Simulation summary

According to LAK, BaLaBiCl8 in C2 has a calculated minimum vertical band gap of 3.929 eV.

According to mBJ, In₂Ga₃Al₃N₈ in No. 6 (-3% biaxial strain in the (001) plane, other dimensions held) has a calculated bandgap of 2.0 eV.